{"formula": "the reaction BH3* → BH2* + H* on Mo(110) precovered with 5.3 Cl per nm²", "case": "1.12 nm² cell", "xc": "harmonic transition-state theory on RPBE//rev-vdW-DF2", "remark": "any barrier to entering the layer is left out", "log10 of the reaction probability per collision from the gas (300 °C, if the layer doesn't block it)": 0.0}